Computed values

thallous hexafluorophosphate (R-3m, #166) (+1.6% equibiaxial strain in (0001), other strain components zero) was studied in r2SCAN (remark: doubtful: two programs disagree under PBEsol), where its d_min(Tl–first shell) equals 3.049 Å and its longest Tl–X distance (X = first-shell neighbor) equals 3.062 Å.